Simulation summary

amorphous Ga-Zn mixed oxide with a molar Ga-to-Zn ratio of 5:1, Ga atom (bonded to 4 O; 2.15 Å from the defect) at an O vacancy (charge +2; the missing O was bonded to 2 Ga and 1 Zn; nearest metals Ga at 2.1 Å, Ga at 2.5 Å, Zn at 2.6 Å, Ga at 2.9 Å and Ga at 3.3 Å)
functional: HSE06 on r2SCAN geometries
remark: such values missed their lab check; a learned potential made the glass; includes a lasting rearrangement of the glass
C_Q (e²qQ/h) of ⁷¹Ga: -8.6 MHz